First-principles data

Q: What does G0W0+BSE give for tetragonal SrHfO3 [I4/mcm]?
A: The lowest direct exciton binding energy is 0.560 eV and the refractive index at 589 nm including excitonic effects is 2.106.

Task: estimate the SevenNet-0 (machine-learned potential) result for Tl3GaP4 [#6].
Answer: mean atomic volume 27.0 Å3/atom

Task: estimate the r2SCAN result for Cd3SeS2 [#36].
Answer: direction-averaged lattice contribution to the thermal conductivity at 300 K 7.850 W m-1 K-1 and directionally averaged lattice thermal conductivity at 300 K without isotope scattering 8.034 W m-1 K-1

Q: What does WC give for Ta2WRu2 [I4mm]?
A: The near-Fermi-level density of states (DOS, window half-width ≈ 0.2 eV) is 1.390 states/eV per atom.

Q: What does DD-PBE0 give for BiSeO [#139]?
A: The calculated energy gap is 0.81 eV.

Task: estimate the PBEsol result for PdCu2Sn4 [#166].
Answer: bulk modulus K 90 GPa

Task: estimate the r2SCAN result for ordered CaSe0.25Te0.75 [#65] ([010] axis strained uniaxially by -3%).
Answer: mean atomic volume 30.2 Å3/atom

Task: estimate the TPSS result for BaMg2P2 [#139].
Answer: calculated Eg (direct) 1.302 eV